First-principles data

With r²SCAN, we obtain for an O atom (bonded to 2 Ga and 1 Zn; 2.48 Å from the defect) at an O vacancy holding two H (charge 0; as two H on metals; the missing O was bonded to 2 Ga and 1 Zn; nearest metals Ga at 1.7 Å, Ga at 1.9 Å, Zn at 2.0 Å, Zn at 3.0 Å and Ga at 3.1 Å) in amorphous Ga-Zn oxide (Ga:Zn = 2:1) (remark: not checked against measurements; a learned potential made the glass; with the core hole its sign may differ) an initial-state O 1s binding-energy shift (relative to its element's mean in the defect-free film) of -0.62 eV and an initial-state O 1s binding-energy shift (relative to the same atom without the defect) of -0.25 eV.
With r²SCAN, we obtain for an O atom (bonded to 4 In; 3.16 Å from the defect) at interstitial H (charge -1; as H on metal; nearest metals In at 1.8 Å, In at 2.0 Å, Zn at 2.5 Å, Zn at 2.7 Å and In at 2.9 Å) in amorphous In-Ga-Zn oxide (In:Ga:Zn = 5:1:3) (remark: not checked against measurements; a learned potential made the glass; usually not the lowest form at this charge; without the cell's charged background, about 0.2 eV higher per unit of positive charge; with the core hole its sign may differ) an initial-state O 1s binding-energy shift (relative to its element's mean in the defect-free film) of 0.12 eV and an initial-state O 1s binding-energy shift (relative to the same atom without the defect) of 0.07 eV.
With r²SCAN, we obtain for an O atom (bonded to 1 In and 2 Ga; 2.74 Å from the defect) at an O vacancy with one H 2.3 Å away (charge -1; as H on metal; the missing O was bonded to 1 In, 2 Ga and 1 Zn; the metals nearest to the vacant site are Ga at 1.6 Å, In at 1.7 Å, Ga at 2.5 Å, Zn at 2.6 Å and In at 3.7 Å) in amorphous oxide with a metal composition of In:Ga:Zn = 1:2:1 (remark: not checked against measurements; a learned potential made the glass; metals trap two of the electrons, and in HSE06 such forms are almost never as stable as charge +1; without the cell's charged background, about 0.2 eV higher per unit of positive charge; with the core hole its sign may differ) an initial-state O 1s binding-energy shift (relative to its element's mean in the defect-free film) of -0.53 eV and an initial-state O 1s binding-energy shift (relative to the same atom without the defect) of -0.17 eV.
With r²SCAN, we obtain for an O atom (neighbours In at 2.16 Å (which has 5 O), In at 2.17 Å (5 O), In at 2.21 Å (5 O), In at 2.31 Å (6 O); 2.88 Å from the defect) at an O vacancy holding two H (charge 0; as two H on metals; the missing O was bonded to 4 In; nearest metals In at 2.2 Å, In at 2.2 Å, In at 2.3 Å, In at 2.4 Å and Ga at 3.7 Å) in non-crystalline In-Ga oxide of metal composition In:Ga = 2:1 (remark: not checked against measurements; a learned potential made the glass; with the core hole its sign may differ) an initial-state O 1s binding-energy shift (relative to its element's mean in the defect-free film) of 0.68 eV and an initial-state O 1s binding-energy shift (relative to the same atom without the defect) of 0.27 eV.